DFT results

Q: What does r²SCAN give for Zr8Si (I4/mmm)?
A: The reflectance (450 nm) is 54 %, the reflectance (550 nm) is 57 %, the reflectance (633 nm) is 60 % and the reflectance (650 nm) is 62 %.